At the r2SCAN+rVV10 level, Sn3NaK3Se8 (P4/nbm, #125) shows a net moment of 0.00 μB per atom.